Computed values

Within PBEsol on HSE06 geometries, a Cu–vacancy defect pair (Cu_Zn–V_Zn) in zinc oxide (charge -1, spin 1, about Cs symmetry, nucleus: Zn with 4 O at 1.96 to 2.01 Å, 3.28 Å from the atom with the most spin, mean of 2 alike) (remark: the isotropic part lacks core polarization) is found to have an isotropic ⁶⁷Zn hyperfine coupling a of -2.17 MHz and an axial ⁶⁷Zn hyperfine coupling b (A∥ = a + 2b) of -0.39 MHz. Within DD-PBE0 on HSE06 geometries, a N–Si defect pair (N_O–Si_Ga) in IGZO in No. 10 (Ga and Zn ordered in rows, charge +1, spin 1/2, on the O site with 2 Ga and 2 Zn at a mean 2.03 Å, about C1 symmetry, nucleus: Zn with 3 O at 1.97 to 2.00 Å and 1 N at 2.04 Å, 2.04 Å from the atom with the most spin) (remark: the isotropic part lacks core polarization) is found to have an isotropic ⁶⁷Zn hyperfine coupling a of -20.1 MHz and an axial ⁶⁷Zn hyperfine coupling b (A∥ = a + 2b) of -1.07 MHz.